{"formula": "anatase TiO2", "case": "germanium at the titanium position, charge +1, spin 1/2, about Cs symmetry, nucleus: Ti with 6 O at 1.83 to 2.09 Å, 2.09 Å from the atom with the most spin", "xc": "r²SCAN on HSE06 geometries", "remark": "in a test radical the isotropic part was over 25% off the all-electron value", "isotropic ⁴⁷Ti hyperfine coupling a [MHz]": 4.17, "axial ⁴⁷Ti hyperfine coupling b (A∥ = a + 2b) [MHz]": -0.21}